Calculated properties

amorphous In-Zn oxide (In:Zn = 1:5), O atom (bonded to 4 Zn; 3.81 Å from the defect) at interstitial H (charge +1; as a hydroxyl; nearest metals Zn at 2.4 Å, Zn at 2.5 Å, Zn at 2.5 Å, Zn at 2.6 Å and In at 2.7 Å) by r2SCAN meta-GGA (remark: not checked against measurements; a learned potential made the glass; without the cell's charged background, about 0.2 eV higher per unit of positive charge; with the core hole its sign may differ) => initial-state oxygen 1s core-electron binding energy minus its mean value in the film without defects 0.09 eV, O 1s binding energy shift without final-state effects, relative to the same atom in the absence of the defect -0.05 eV
O vacancy in the near-interface region of SiO2 on polar-face 4H-SiC, 1.2 Å into the amorphous SiO2 from interface 2, the C face, (000-1), of 4H-SiC against SiO2, total charge 0, reaction: Si-Si + H2O → Si-OH + H-Si by r2SCAN meta-GGA (remark: one path at one site in one model; not checked against measurements) => ΔE_rxn -2.30 eV
MgO (Fm-3m), N on O's site next to a vacancy of Mg, charge 0, spin 1/2, about Cs symmetry, nucleus: Mg with 5 O at 2.00 to 2.15 Å, 2.55 Å from the atom with the most spin by DD-PBE0 on HSE06 geometries (remark: this charge is never the stable one; the isotropic part lacks core polarization) => ²⁵Mg isotropic hyperfine coupling constant 0.24 MHz, anisotropic ²⁵Mg hyperfine coupling constant b (A∥ = a + 2b) -0.36 MHz
GaAl3P4 (P-43m), interstitial copper atom, chemically ordered alloy by DD-RSH-CAM (remark: this charge state isn't settled) => nearest-neighbor Cu-P distance (charge state +1) 2.39 Å, nearest-neighbor Cu-P distance (charge state 0) 2.41 Å
zinc-blende BN, vanadium-on-boron substitution, μ_tot(q = +1) = 1 μB, μ_tot(q = 0) = 2 μB by r2SCAN meta-GGA (remark: such barriers missed their lab check, and real ones can be far lower) => ΔEb for hole capture, q = 0 (classical, from potential energy curves along the configuration coordinate) 0.70 eV, Marcus-theory energy barrier to hole capture, initial charge 0 0.59 eV
α-cristobalite SiO2(101) with 4.9 single silanols per nm², reaction O-H* + SiH3Me → O-SiH2Me* + H2 (first ligand exchange), 1.63 nm² cell by transition-state theory on rev-vdW-DF2//r2SCAN+rVV10 (remark: r2SCAN+rVV10 missed its lab check on barriers) => log10(k/s⁻¹) from the adsorbed state at 300 °C -2.2, log10(k/s⁻¹) from the adsorbed state at 400 °C -0.2
Sn at the Σ11 (113)[1-10] symmetric tilt grain boundary in bcc Mo, one solute atom per 0.99 nm² by r2SCAN meta-GGA (remark: not checked against measurements) => segregation energy to the free surface, referenced to a substitutional solute in bulk Mo, without solute migration to another surface site after cleavage (negative favours segregation) -2.45 eV
bare Ir(111), ordered monolayer of the amine C6H7N (R-NH2 → RNH2*, R = phenyl), 3.93 molecules per nm², 2 per cell by rev-vdW-DF2 (remark: this kind of calculation missed its lab check; such changes were mostly too negative) => work-function modification Δϕ due to the coating -2.65 eV
β-Si3N4(0001) terminated with 6.0 NH2 and 6.0 NH groups per nm², reaction Al-N-H* + AlCl3 → Al-N-AlCl2* + HCl (next cycle's ligand exchange; following N-H* + AlMe3 → N-AlMe2* + CH4 and then N-AlMe2* + NH3 → N-AlMe(NH2)* + CH4 and then N-AlMe(NH2)* + NH3 → N-Al(NH2)2* + CH4; the grafted Al is bonded to one N and two NH2 of the surface), slab area 1.50 nm² per cell by r2SCAN+rVV10 (remark: this method missed its lab check on barriers) => activation energy from the adsorbed state 0.91 eV, E(TS) − E(separated reactants) -1.88 eV, reverse activation barrier from an intermediate 0.18 eV, overall barrier height including desorption, max(Ej − Ei) over all states i and later states j 1.79 eV
reaction Ru(cyclo[CCHCHCHCH])* → Ru* + cyclo[CCHCHCHCH]* on Ru/Si-terminated CsCl-type RuSi(110) precovered with 14.4 Si per nm², cell cross-section 0.97 nm^2 by r2SCAN+rVV10//rev-vdW-DF2 (remark: the same calculation in rev-vdW-DF2 missed its lab check on clean surfaces' barriers; the surface itself rearranges; the layer rearranges into a higher form than its reference, and a lower one may exist; an adsorbed state may be short-lived; only an estimate, as no saddle converged) => activation energy from the adsorbed reactant 2.35 eV
amorphous phase of Ta2O5, reaction Ta-O + H2S → Ta-SH + H-O of one molecule with one Ta-O bond, site selected for a low-lying product state, Ta–O distance 1.94 Å, first shell of 6 O for the attacked Ta and 2 Ta for the leaving O, Ta–O–Ta = 133° by r2SCAN on r2SCAN+rVV10 geometries (remark: the same calculation in r2SCAN+rVV10 missed its lab check on reaction energies; a learned potential made the glass; other bonds change too; the search is unsure in glasses with a metal; the attacked bond doesn't fully break) => reaction energy relative to the gas-phase molecule and the pristine glass (negative = exothermic) 0.32 eV
SiI adsorbed on Si-terminated Mo3Si(110) precovered with 17.7 Si per nm², 1.35 nm² cell by rev-vdW-DF2 (remark: the surface itself rearranges; the search may have missed a lower arrangement of the layer) => q_ads (Bader) -0.02 e, adsorbate-induced work function change 0.02 eV, highest-frequency harmonic mode of the adsorbate 360 cm⁻¹
cubic Sc2O3 (Ia-3), zirconium-zirconium pair (Zr_Sc–Zr_Sc), ground-state structure at each charge state q by r2SCAN meta-GGA (remark: the pair may not be bound; not checked against measurements) => (2+/0) charge transition level above the VBM 3.94 eV, pressure coefficient of ε(+2/0) − EV 5 meV/GPa, ∂(E_CBM − ε(+2/0))/∂P 3 meV/GPa
diamond cubic Si (Fd-3m), Au on Si's site next to S on Si's site, charge 0, spin 1/2, about Cs symmetry, nucleus: Si with 4 Si at 2.36 to 2.37 Å, 5.91 Å from the atom with the most spin, mean of 2 alike by DD-PBE0 on HSE06 geometries => N↑ − N↓ in the atom's Voronoi cell 0.036 electrons
bare Co(0001), band of the scissor of CH2 bonded to C and S (one mode per cell) at the reacting site after the step EtSH → SEt* + H* (EtSH dissociates at a bond to H), 0.8 nm² cell by GGA-PBEsol (remark: not checked against measurements; the product may have lower forms) => infrared intensity per cell for polarization perpendicular to the surface 0.9 km/mol
gaseous PCl3, name: phosphorus trichloride by binary-encounter-Bethe (BEB) theory on G0W0 levels//ωB97X-D3(BJ) (remark: not checked against measurements) => total EI cross section (12 eV) 0.221 Å², total EI cross section (15 eV) 1.81 Å², total EI cross section (20 eV) 5.13 Å², total EI cross section (30 eV) 9.56 Å², total EI cross section (50 eV) 12.9 Å², total EI cross section (70 eV) 13.4 Å²